Computed values

With revTPSS, we obtain for InGa$_{2}$Al$_{3}$Sb$_{6}$ (#6) (remark: doubtful: it includes the strain energy of another functional's geometry) a formation enthalpy of -0.1 eV per atom.